DFT results

[SG4] tetragonal Al₄RhSrSi₂ (space group P4/mmm): enthalpy of formation = -0.54 eV/atom